Computed values

crystal; space group; system; theory; remark; result
Rb(O2)3; C2/c; -; r2SCAN shifted to the HSE06 gap; -; coefficient of direct absorption for 589 nm light 6.3 per μm
Li(O2)4; R-3m; -; r2SCAN+rVV10; -; magnitude of the Li quadrupole coupling constant 0.097 MHz
V3RhIr2; P4/mmm; iridium-193 Mössbauer spectra; r2SCAN; -; "quadrupolar splitting for Ir 1.26 mm/s; principal component of the electric field gradient at the iridium site 8.15 ×10²¹ V/m²; electric field gradient asymmetry η at the iridium nucleus 0.00"
Ba2GeO4; P2_1/c; Sb substituting for Ge (Sb_Ge); r2SCAN with HSE06 band edges; -; E_CBM - E(-2/-3) 0.44 eV
MgOs3B4; Cmcm; conduction electrons; r2SCAN + SOC; The undoped crystal's own electrons and holes change the coefficient by 10 μV/K or more up to 10²¹ per cm³ at 300 K, up to 10²¹ at 600 K and up to 10²¹ at 900 K, and the second set's often at heavier doping and lower temperature too. Those values, of which some even have their sign reversed, hang on the overlap, and on giving electrons and holes the same relaxation time. r2SCAN can close a real gap. HSE06 gives these bands no gap; "S (900 K, doping 1e+18 cm⁻³) 1 μV K⁻¹; S (900 K, doping 1e+19 cm⁻³) 1 μV K⁻¹"
Ni2FeSe6; C2/m; -; r2SCAN+rVV10; -; mean energy of the filled iron 3d states measured from the Fermi level -2.38 eV
double perovskite Ba2YTaO6; Fm-3m; W substituting for Ta (W_Ta); r2SCAN with HSE06 band edges; "further charges may be stable; The perfect crystal gains by a distortion that a defect or a carrier set off in another calculation, so it is probably unstable at 0 K, and these numbers are for the undistorted form"; "ZPL position for hole capture by a center of charge 0 3.99 eV; lattice relaxation energy for hole capture by the 0 charge state 0.98 eV; mean phonon energy E_ph for capture of a hole by the 0 charge state 84 meV; PL peak position for radiative hole capture by the 0 charge state 3.01 eV; full width at half maximum of the emission band at 300 K for hole capture at charge 0 0.70 eV"
BaBiO3; R-3; -; r2SCAN; -; principal component of the electric field gradient at the bismuth site 6.87 ×10²¹ V/m²
NiRh3Pt; C2/m; -; r2SCAN + SOC; -; "magnetic anisotropy energy density 0.79 MJ/m³; E_MCA 0.33 meV per magnetic atom; anisotropy field 5.7 T; hardness parameter κ 2.86; theoretical maximum energy product 24 kJ/m³"
CaIn2P2; R-3m; -; HSE06 + SOC; -; "intrinsic σ/τ along c at 600 K 0.00019 ×10¹⁸ per Ω m s; intrinsic σ/τ along c at 900 K 0.013 ×10¹⁸ per Ω m s"
Ni2RhAu; P4/mmm; -; r2SCAN + SOC; -; "Rh orbital moment for magnetization along the c axis 0.077 μB; m_orb(Rh) for M ∥ a 0.075 μB"
RaMnOsO6; C2; -; r2SCAN+U shifted to the HSE06 gap; -; coefficient of direct absorption for 589 nm light 7.2 per μm